Computed values

Crystal	Space group	Case	Method	Density of states within about 0.2 eV of the Fermi energy [states/eV per atom]	Degree of spin polarisation around E_F [%]	Largest local magnetic moment (spin contribution) [Bohr magnetons]
Heusler MnNi2Ge	Fm-3m	(110) surface, 8.2 Å film	LDA	0.654	-22.20	4.213